Computed values

gas-phase reaction AuCl(PH3) → AuCl + PH3 by PBE0-D3(BJ) => Au-P distance to the leaving ligand in the reactant 2.207 Å, total Wiberg-Mayer bond order to the leaving ligand 0.63, relaxed force constant of the bond that breaks 236 N/m, Bader charge on the leaving ligand in the reactant 0.40 e, electronic dissociation energy to unrelaxed fragments 249 kJ/mol